{"formula": "TiRuIrAl", "sg": "P4mm, #99", "case": "ε_[110] = -1%, uniaxial", "xc": "PET-OMat-S (machine-learned potential)", "atomic volume [Å³ per atom]": 14}
{"formula": "FeMnSSe", "sg": "R3m", "case": "-1.2% biaxial strain in the (10-10) plane", "xc": "PBEsol", "ε_zz (z normal to the (101̄0) plane) [%]": 1.206}
{"formula": "HfZrSi₂O₈", "sg": "I4̄m2, #119", "case": "-1.5% (001) biaxial strain", "xc": "LDA", "strain energy per atom [meV per atom]": 6.603, "mean in-plane stress σ_∥ (positive = tensile) [GPa]": -6.847}
{"formula": "Ta₃NbN₄O₄", "sg": "Cm, #8", "xc": "MACE-MPA-0 (machine-learned potential)", "remark": "without LO-TO splitting", "highest phonon wavenumber at q = 0 (without LO–TO splitting) [cm-1]": 924}